First-principles data

[PET-MAD-S 1.6 (machine-learned potential)] PbZnTe2 (P3m1, no. 156) (remark: doubtful: it relaxed to a cell whose proportions differ from the given one's by over 8%): ΔHf = -0.4 eV per atom
[DFT-LDA] W3Hf4MoSi8 (Pm, no. 6): ΔHf = -0.4 eV per atom
[DFT (PBE)] B8N7P (Pm, no. 6) (remark: doubtful: it includes the strain energy of another functional's geometry): ΔHf = -1.0 eV per atom
[DFT (PBEsol)] PtCu4 (Immm, no. 71): ΔHf = -0.1 eV per atom
[DFT-LDA] Ge2Ga2Te5 (P-3m1, no. 164) (remark: doubtful: it includes the strain energy of another functional's geometry): ΔHf = -0.1 eV per atom
[PBE+D3(BJ)] HfZr4S5Se5 (P3m1, no. 156): ΔHf = -1.5 eV per atom
[PET-OMat-S (machine-learned potential)] ThCu2 (P6/mmm): ΔHf = -0.2 eV per atom
[DFT-LDA] Ru2PS2Br (P21): ΔHf = -0.6 eV per atom